Calculated properties

According to optB88-vdW, the (11-20) surface of CdSnAs2 (R-3m) (6.0 Å film) has a DOS within ~0.2 eV of EF of 0.837 states/eV per atom.

At the LDA level, trigonal ZrMoTeO8 (P3m1) (remark: doubtful) shows an electron effective mass of 4.30 m₀.

According to PBEsol, the Cu_{Ru} defect in tetragonal CoRu (P4/mmm) (1-in-16 replacement) has a DOS within ~0.4 eV of EF of 1.434 states/eV per atom, a near-EF spin polarization of 0.41 % and a maximum local spin moment of 0.375 μ_B.

At the PBEsol level, the (100) surface of AgAl5 (C2/m) (7.1 Å film) (remark: doubtful) shows a DOS within ~0.2 eV of EF of 0.499 states/eV per atom.

According to PBE, the (110) surface of rutile GeO2 (P42/mnm) (15.6 Å film) has an electron affinity of 6.1 eV.

According to LDA, δ′-NbN has a DOS within ~0.2 eV of EF of 0.209 states/eV per atom and a mean Fermi velocity ⟨vF⟩ of 4.539 10⁵ m/s.

At the PBE0@PBE level, the (001) surface of GeSiO4 (P21) (14.1 Å film) shows a valence band maximum below the vacuum level of 9.9 eV.

At the PET-OMat-S (machine-learned potential) level, a tetragonal LaMn2Si2(101) slab (I4/mmm) (3.8 Å thick film) shows a surface energy γ of 1.7 J/m2.

At the LDA level, CoIrGa6 (Pmn21) shows a DOS within ~0.4 eV of EF of 0.333 states/eV per atom.

At the r2SCAN level, a sheet of ZrTiTe4 (P2/m) (2 layers) (remark: doubtful: the k-mesh, or the interpolation on it, may be too coarse) shows a DOS within ~0.2 eV of EF of 0.278 states/eV per atom.

According to PBE, tetragonal Li4SrPb3N4 (I-42m) (remark: doubtful: the cell and its end members may not have kept one structure) has an excess enthalpy over a mechanical mixture of P42/mmc LiSrN and P42/mmc LiPbN of -6.114 meV/atom.

According to PW91, C49 TiSi2 has a DOS within ~0.2 eV of EF of 0.257 states/eV per atom.

At the RPBE level, a monoclinic Na3ScCl6(010) slab (P2_1/c) (10.8 Å thick film) shows a valence band maximum below the vacuum level of 6.7 eV.

At the PBE level, the Mg_{Ag} defect in chalcopyrite AgGaS2 (I-42d) (1-in-8 replacement) (remark: doubtful: it includes the strain energy of another functional's geometry) shows a ΔE_sub of -0.9 eV.

According to PET-OMat-S (machine-learned potential), a neutral Ti vacancy in BaTiO3 (Pmm2) (under +1.5% of biaxial strain in the (100) plane, 30-atom cell, from the pure elements) has a formation energy of 13.7 eV.

At the RPBE level, a 2H-CuAlO2(11-20) slab (7.1 Å thick film) (remark: doubtful: it includes the strain energy of another functional's geometry) shows a surface energy γ of 1.1 J/m2.